Calculated properties

Within PBEsol on r2SCAN+rVV10 geometries, a free-standing ZrO₂ slab (parent phase: monoclinic P21/c, orientation: (1̄11), cation layers: 6) (clean, 1 Sn-for-Zr substitution per surface cell of 44 Å², dopants in the outermost cation layer) (remark: not checked against measurements) is found to have a solution energy (taking up rutile SnO2 and giving off monoclinic ZrO2) of 0.144 eV per Sn and an E_vac offset change vs. undoped film (dopant-side face − far face) of 0.05 eV.